Calculated properties

Be at the Σ5 (210)[001] symmetric tilt grain boundary in bcc Mo, substituting on the most open Mo site, one solute atom per 0.89 nm² by r2SCAN (remark: this method missed its lab check) -> E_seg relative to a substitutional site in bulk Mo (negative if bound) 0.30 eV